According to DFT (r2SCAN), the (0 0 1) surface of SrIn4 [C2/m] (outermost layer In, subsurface In and Sr) has a change in distance of the outermost In atoms from the slab midplane on relaxation of 0.05 Å.